First-principles data

Crystal & Space group & Case & Method & Remark & Result \\
\hline
C & Fd-3m, no. 227 & boron–magnesium complex (B_{C}–Mg_{C}), +1 charge state, C_3v configuration & PBEsol at r2SCAN's lattice & - & interatomic distance d_B–C from the defect B, averaged over 3 adjacent C atoms 1.527 Å \\
rocksalt Al0.67Sc0.33N co-doped with 8.33% Hf on the cation sublattice and 8.33% C on the anion sublattice & - & zero pressure, one Al28Sc16Hf4C4N44 SQS & LDA & the same calculation in r2SCAN+rVV10 missed its lab check & relative energy (wurtzite phase = 0) -11.7 meV per formula unit \\
Cu(100) clean surface & - & reaction SiH2Cl2 → SiH2Cl* + Cl* (dissociative adsorption), lateral cell area of 1.01 nm² & RPBE//r2SCAN+rVV10 & not checked against measurements & adsorption energy of the reactant before it reacts (negative values mean binding) 0.38 eV; reaction energy from separated reactants to product -0.09 eV; reaction energy relative to the separated reactants, product at the best site found -0.26 eV \\
aqueous conversion of [Cu(C2H4NO2)3]⁻ (distorted square pyramidal, doublet, ligand bound by 3 amine N and 2 carboxyl O) to [Cu(C2H4NO2)3(H2O)]⁻ (square pyramidal, doublet, ligand bound by 3 amine N and 1 carboxyl O) & - & balanced by liquid water; ligand, in any protonation state: glycinate & ωB97M-V/SMD//B3LYP-D4 with no outer waters & not checked against measurements & ΔG° at 25 °C 20.1 kJ mol⁻¹ \\
gas-phase ligand-exchange reaction WBr5 + TiCl4 → WBr4Cl + TiBrCl3 & - & - & PBE0-D3(BJ)//ωB97X-D3(BJ) & not checked against measurements; strong spin-orbit coupling is left out & ΔrH(298 K) 0.4 kJ mol⁻¹ \\
4H-SiC & - & silicon–silicon complex (Si_{C}–Si_{C}), 4H polytype, charge +1, spin 1/2, on the hexagonal site of C and the hexagonal site of C, about Cs symmetry, nucleus: C with 4 Si at 1.81 to 1.91 Å, 3.23 Å from the atom with the most spin & r2SCAN on HSE06 geometries & - & N↑ − N↓ in the atom's Voronoi cell 0.019 electrons \\
alpha-Al2O3 & R-3c, no. 167 & germanium–vacancy complex (Ge_{Al}–V_{O}), total magnetic moment 0 μB for q = +3 and 1 μB for q = +2, metastable configuration at q = +2 & r2SCAN & one charge is never the lowest (negative U); the pair isn't bound at some charges; such barriers missed their lab check, and real ones can be far lower & Marcus barrier for electron capture in charge state +3 2.12 eV; classical thermal barrier for hole capture from the 1D configuration-coordinate model, starting charge state +2 0.03 eV; Eb (Marcus), hole capture, q = +2 0.02 eV \\
hydroxylated hexagonal La2O3(0001) with a surface OH concentration of 10.0 × 10¹⁴ cm⁻² & - & reacted HCOOH (split into CHO2 (on La) and H (on O)), at a coverage of 0.83/nm² & r2SCAN on r2SCAN+rVV10 geometries & one of several forms of this termination; the surface is metastable, as it has a lower form; other products may be lower & vacuum-level shift upon adsorption (vs. the adsorbate-free surface) 1.05 eV \\
Al(111) clean surface & - & reaction Pt(MeCp)Me3 → Pt(MeCp)Me2* + Me* (dissociative adsorption), lateral cell area of 1.10 nm² & rev-vdW-DF2//r2SCAN+rVV10 & not checked against measurements; other bonds change too & reaction energy from separated reactants to product -2.92 eV \\
α-cristobalite SiO2(101) with 4.9 single silanols per nm² & - & C atom (in C3H9ClSbSiTe; bonded to 3 H and Si; one of 3 alike) of the adsorbed product of the step O-SbCl2* + Te(SiMe3)2 → O-SbCl(Te(SiMe3))* + SiMe3Cl (earlier: SbCl3 binds at O-H and loses Cl as HCl), coverage 0.61 per nm² & PBEsol ΔSCF on r2SCAN+rVV10 geometries & its lab check passed, but had no case like this; the product may have lower forms; less sure, as electrons probably drifted into a level that the hole pulls down & C 1s BE (vs. E_vac of the adsorbate-free surface, one-point calibration to experiment) 289.50 eV \\
diffusion of the interstitial F along the (101)[010] symmetric tilt grain boundary in θ-CuAl2 & - & - & PBEsol & not checked against measurements; a lower structure of the clean boundary exists & migration barrier along [010] 1.46 eV; migration barrier along [-101] 1.46 eV; lowest activation energy for migration along the boundary minus that in the bulk 1.22 eV; migration barrier in the easiest direction minus the bulk's, plus the segregation energy 0.75 eV \\
amorphous indium gallium zinc oxide with an atomic ratio of In:Ga:Zn = 2:3:1 & - & O atom (bonded to 1 In and 2 Ga; 3.19 Å from the defect) at an O vacancy (charge 0; the missing O was bonded to 1 In and 2 Ga; nearest metals Ga at 1.5 Å, In at 1.9 Å, Ga at 2.4 Å, Ga at 3.3 Å and Ga at 3.7 Å) & LAK on r2SCAN geometries & such values missed their lab check; a learned potential made the glass & oxygen-17 quadrupolar coupling C_Q 3.80 MHz \\
amorphous In2O3 (a-In2O3) & - & O atom (bonded to 4 In; 3.08 Å from the defect) at an O vacancy (charge 0; the missing O was bonded to 4 In; nearest metals In at 2.0 Å, In at 2.1 Å, In at 2.3 Å, In at 2.8 Å and In at 3.4 Å) & r2SCAN & not checked against measurements; a learned potential made the glass; the structure isn't a minimum in HSE06; it may ionize in a larger cell; with the core hole its sign may differ & initial-state chemical shift of the O 1s binding energy from its mean in the defect-free film -0.02 eV; defect-induced initial-state shift in the O 1s binding energy of the same atom 0.29 eV \\
NiSi(010) surface step SiHF(ad) → SiF(ad) + H(ad) (Ni/Si-terminated, cell edges b < a < c) & - & - & harmonic transition-state theory on rev-vdW-DF2 & this method missed its lab check on barriers & log10 kf(200 °C) in s⁻¹ 10.3; log10 kf(300 °C) in s⁻¹ 10.9; log10 kf(400 °C) in s⁻¹ 11.3; log10 kb (s⁻¹ per site, unit coverages) at 300 °C 7.9 \\
wurtzite ZnO & P63mc & P on O's site, charge 0, Cs symmetry & r2SCAN & may depend on the cell's size and k-points & interatomic distance d_P–Zn from the defect P, averaged over 4 adjacent Zn atoms 2.252 Å; net integrated spin magnetization 1 μB \\
polar orthorhombic (Pca21) ZrO2 with In on 6.25% of the cation sites and compensating vacancies on 1.56% of the O sites & - & (111) film at +2% biaxial strain, one quasi-random Zr30In2O63 cell, lowest unconstrained path found for polarization reversal in 32 formula units & r2SCAN & not checked against measurements; its saddle is one of uniform reversal & activation barrier for ferroelectric switching 13.9 meV per formula unit \\
amorphous In-Ga mixed oxide with a molar In-to-Ga ratio of 1:5 & - & Ga atom (bonded to 4 O at 1.79 to 1.91 Å) (the lower in coupling of 2 such), quenched sample no. 4, free of defects & LAK on r2SCAN geometries & such values missed their lab check; a learned potential made the glass & ⁷¹Ga C_Q 20.4 MHz \\
cubic Y2O3 & Ia-3 & Si on Y's site, charge 0, spin 1/2, on the Y site with 6 O at a mean 2.28 Å, about C1 symmetry, nucleus: Y with 6 O at 2.22 to 2.75 Å, 3.9 Å from the atom with the most spin & PBEsol on HSE06 geometries & hardly checked against measurements for such a metal; this charge is never the stable one; the orbital term is left out, and may be large; the isotropic part lacks core polarization & A_iso(⁸⁹Y) -66.7 MHz; axial component b of the ⁸⁹Y hyperfine tensor (where A∥ = a + 2b) -4.54 MHz \\
gaseous BH(NHMe)2 & - & name: bis(methylamino)borane & G0W0@ωB97X-D3(BJ)//ωB97X-D3(BJ) & not checked against measurements & BE of occupied level 11 (levels counted from the highest, degeneracies grouped) 21.9 eV; BE of occupied level 12 (levels counted from the highest, degeneracies grouped) 22.1 eV; BE of occupied level 13 (levels counted from the highest, degeneracies grouped) 27.1 eV; BE of occupied level 14 (levels counted from the highest, degeneracies grouped) 27.8 eV \\
Al1 Sb1 & F-43m, no. 216 & Al primary knock-on atom (PKA), E_PKA = 24.8 eV, single run, coordination 4 Sb, 144-atom box, 0 K, recoil angle ≈3° to [-1-1-1] and 68° to a PKA-to-neighbor bond vector, impact parameter b = 2.3 Å for Sb 4.6 Å ahead & HSE06 on r2SCAN geometries & not checked against measurements; may depend on the cell's size, as an interstitial ended nearer an image of its vacancy; run without spin, though a magnetic state lies lower & stored energy E_stored of the displacement damage after structural relaxation 5.26 eV \\
bare GaN(10-10) surface with no adsorbates & - & band of the torsion of CH3 bonded to N (one mode per cell) at the reacting site after the step Hf(NMe2)4 → Hf(NMe2)3* + NMe2*, A_cell = 1.0 nm² & r2SCAN+rVV10 & the product may have lower forms & contrib. of named motion to band 69 % \\
interfacial Ca at coincident Cu(111)/Ru(0001) & - & one solute per 0.72 nm² of interface, lattice-matched at 13:12 surface cells with a 16.1° twist, mismatch strain of -2.7% and -2.7% taken up by Ru & r2SCAN & not checked against measurements; an idealized interface, with no sites tried inside the Ru; the conductor would break within itself first & solute energy on the Ru cleavage surface minus that on a substitutional site in bulk Cu (negative means segregation) -2.96 eV \\
metal-insulator-metal stack (amorphous Al2O3, Mo(110) electrodes, O excess of 6.2 atoms/nm²) & - & O atom (bonded to 2 Al at 1.72 to 1.88 Å and 1 Y at 2.17 Å; bonded to the added Y; 3.4 Å into the amorphous Al2O3 from the electrode's outer plane) at Y on Al's site (2.4 Å into the amorphous Al2O3 from the electrode's outer plane) in a stack & PBEsol ΔSCF on r2SCAN geometries & atoms' shifts narrowly missed their lab check; one small model of the interface; the stack has a lower, rebuilt form; the shift's zero is unsure by a few tenths of an eV & O 1s XPS peak shift toward higher binding energy relative to the mean line of defect-free a-Al2O3 at 3–5.5 Å from the metal -0.96 eV; initial-state binding-energy shift ΔE_init of O 1s w.r.t. the site average in pristine a-Al2O3 at a distance of 3 to 5.5 Å from the metal -0.75 eV; final-state contribution to the O 1s core-level shift relative to the average line 3 to 5.5 Å from the metal in defect-free amorphous Al2O3 -0.21 eV \\
rutile TiO2 & P42/mnm & Co on Ti's site, charge -1, spin 2, about D2h symmetry, nucleus: Ti with 6 O at 1.94 to 1.99 Å, 3.55 Å from the atom with the most spin, mean of 4 alike & HSE06 & the ground state is unsure & N↑ − N↓ in the atom's Voronoi cell 0.008 electrons; integrated p spin density inside the atomic PAW sphere 0.001 electrons; atomic d spin population ρd (PAW sphere) 0.007 electrons \\
m-HfO2 & - & hafnium-site mercury (Hg_{Hf}), charge -1, spin 1/2, about C1 symmetry, nucleus: Hf with 7 O at 2.05 to 2.26 Å, 2.08 Å from the atom with the most spin & PBEsol on HSE06 geometries & the isotropic part lacks core polarization & isotropic component of the ¹⁷⁷Hf hyperfine tensor -12.0 MHz; ¹⁷⁷Hf anisotropic hyperfine parameter b (A∥ = a + 2b) 1.12 MHz \\
(111)Si/Si3N4 structure & - & N vacancy (charge +1; 3.6 Å into the amorphous Si3N4 from the interface; nearest its centre are Si at 1.2 Å, Si at 1.4 Å and N at 2.1 Å) in a stack & PBEsol on HSE06 geometries & atoms' shifts narrowly missed their lab check; one small model of the interface; atoms move off their sites & defect-induced chemical shift of the silicon 2p binding energy (initial state, one atom, higher-valued of 2 environments at 3.2 Å from the defect centre) 0.44 eV; initial-state Si 2p XPS shift produced by the defect at a single atomic site 3.5 Å from its center 0.19 eV; initial-state Si 2p XPS shift produced by the defect at a single atomic site 3.6 Å from its center 0.48 eV \\
monolayer GaSe-type AlSe on a polar monolayer of CuInP2Se6 & - & √3×√3 on 1×1 cells, rotated by 30°, the polar layer strained to fit, the polar layer's dipole away from GaSe-type AlSe, which lies on its side without the Cu & rev-vdW-DF2 with spin-orbit coupling & not checked against measurements & valence band offset (GaSe-type AlSe's edge minus the polar layer's) -0.075 eV; valence band edge of GaSe-type AlSe relative to the vacuum below the polar layer -5.669 eV; conduction band offset (GaSe-type AlSe's edge minus the polar layer's) 1.024 eV; conduction band edge of GaSe-type AlSe relative to the vacuum below the polar layer -3.744 eV \\
zincblende BeO with 33.3% Mg cation substitution & - & zero pressure, one Be32Mg16O48 SQS & LDA & not checked against measurements & a-axis length 4.013 Å \\
amorphous InGaZnO4 surface carrying 6.9 × 10¹⁴ OH/cm² & - & band of the antisymmetric Mo-O stretch of O bonded to Mo (one mode per cell) at the reacting site before the step O-H* + O-MoO2Cl* → (O)2MoO2* + HCl (earlier: MoO2Cl2 binds at O-H and loses Cl as HCl), A_cell = 1.2 nm² & PBEsol & not checked against measurements; one small patch, and a learned potential made the glass & infrared intensity per cell for polarization perpendicular to the surface 23 km/mol \\
adsorption system SiOC(CH3)(CHC(CH3)(O)) on iridium (100) & - & - & r2SCAN+rVV10//rev-vdW-DF2 & the same calculation in rev-vdW-DF2 missed its lab check & formation energy relative to CH4(g), H2O(g), SiH4(g) and H2(g) 1.53 eV \\
hydrogenated amorphous SiCN with 21 atomic percent hydrogen (simulated as Si46N32C26H28) & - & one NH3 molecule, at one cell's bottleneck, in a ring of 7 Si, 2 C and 5 N atoms, centred 1.33 Å from the nearest atom of the undisturbed glass, closest contact H to H 1.70 Å & PBE0-D3(BJ) on r2SCAN+rVV10 geometries & not checked against measurements; the glass is a bond-switching model; bonds of the glass change; for the intact gas, which may also react with the glass; counted from a lower form of the glass; a lower path may be missing & energy barrier for permeation from the gas phase to the highest saddle point on the most favourable path through the glass 2.47 eV; bottleneck energy of the easiest diffusion path through the glass, relative to the most stable site 3.64 eV \\
HCOOH* decomposition to CHOH* + O* over Mo(110) in the presence of coadsorbed ethylcyclopentadienyl (EtCp) at 2.3 nm⁻² & - & lateral cell area: 1.75 nm² & harmonic transition-state theory on optB88-vdW//rev-vdW-DF2 & the same calculation in rev-vdW-DF2 missed its lab check on clean surfaces' barriers; any barrier to entering the layer is left out & base-10 logarithm of the reaction probability per incident gas molecule at 300 °C, if not blocked by the layer 0.0 \\